DFT results

Calculations on rhombohedral Mg16Al12P (R3m, #160) with r2SCAN meta-GGA yield a ρλ along the worst axis of 27.4 ×10⁻¹⁶ Ω m².
With r2SCAN+rVV10, we obtain for orthorhombic CsZnNpS3 (Cmcm, #63) a magnitude of the Np spin magnetic moment with spin-orbit coupling of 3.50 μ_B and a total spin moment (SOC included) of 3.87 μB per formula unit.
With r2SCAN meta-GGA, we obtain for NiPdAs (P4/nmm) a heat of formation of -0.31 eV per atom.
With r2SCAN meta-GGA, we obtain for orthorhombic Sr2Zn3Sn (Fmmm, #69) an interband contribution to ε_2 at 3 eV of 8.1 and an interband contribution to ε_2 at 5 eV of 4.2.
With r2SCAN meta-GGA, we obtain for tetragonal Hf2Ni2Sn (P4/mbm, #127) a mean atoms-in-molecules (AIM) basin volume for Hf of 13.9 Å3, a mean atoms-in-molecules (AIM) basin volume for Ni of 16.4 Å3 and a mean atoms-in-molecules (AIM) basin volume for Sn of 22.8 Å3.
With r2SCAN meta-GGA, we obtain for monoclinic Eu2P3O10 (Cm, #8) a total magnetic moment per atom of 0.87 Bohr magnetons per atom.
Calculations on monoclinic RhPd2Sn4 (C2/m, #12) with r2SCAN meta-GGA yield a rhodium 4d occupation number per atom of 8.5, a normalized first moment of the occupied Rh 4d projected density of states about E_F of -2.53 eV, a palladium 4d occupation number per atom of 9.3, a normalized first moment of the occupied Pd 4d projected density of states about E_F of -3.56 eV, a tin 5s occupation number per atom of 1.5 and a normalized first moment of the occupied Sn 5s projected density of states about E_F of -7.34 eV.
Calculations on γ-K5YbMo4O16 with r2SCAN meta-GGA yield a total magnetic moment per atom of 0.04 Bohr magnetons per atom.